Q: What does HISS give for a complex of one oxygen vacancy and 2 hydrogen atoms near the interface of Al$_2$SiO$_5$ on GaN(0001) (Al$_2$SiO$_5$/GaN interface #1 (Ga-polar, (0001)), 0.8 Å on the amorphous Al$_2$SiO$_5$ side) (remark: one site in one model; not checked against measurements)?
A: The E$_b$(2 H), free-atom reference, positive if bound, E$_F$ at E$_C$(GaN) is 4.17 eV.

Task: estimate the HISS result for a Si vacancy with added 2 H near the interface of SiO2 on the polar faces of 4H-SiC (0.7 Å deep in 4H-SiC, interface 1, Si-face (0001) 4H-SiC/SiO$_2$) (remark: one site in one model; the defect moves or rebonds away from this site; includes a wider rearrangement of the stack; not checked against measurements).
Answer: binding energy (positive if bound) relative to 2 free H atoms (Fermi level at mid-gap of 4H-SiC) 6.99 eV

Q: What does r²SCAN give for an N vacancy with added 2 H near the interface of Si3N4 on Si(001) (2.1 Å into the amorphous Si3N4 from interface 1) (remark: one site in one model; includes a wider rearrangement of the stack; the defect moves or rebonds away from this site; not checked against measurements)?
A: The binding energy against dissociation into 2 free H atoms (positive = bound), with charge -1 conserved is 7.55 eV.

Q: What does HSE give for V_O with 2 added H near the a-La$_2$O$_3$/a-SiO$_2$ interface (at a depth of 1.6 Å in amorphous SiO$_2$ from interface 1) (remark: one site in one model; the defect moves or rebonds away from this site; the passivant doesn't stay bonded at the defect; its depth differs with its charge; not checked against measurements)?
A: The binding energy against dissociation into 2 free H atoms (positive = bound), with charge +2 conserved is 4.77 eV.